First-principles data

clean Co(0001), surface Co atom (bonded to 9 Co, and to As of the adsorbate; 0.1 Å above the adsorbate-free surface's top heavy atom) beside intact adsorbed AsH3, surface concentration Γ = 1.19 nm⁻² by r2SCAN ΔSCF on r2SCAN+rVV10 geometries (remark: its lab check passed, but had no case like this; its calibration, in a metal, may not carry over; at best metastable, as a reacted form is lower; about the mean of a spin-split line) => core-level Co 2p3/2 binding energy (from the Fermi level, calibrated to one measured line) 778.38 eV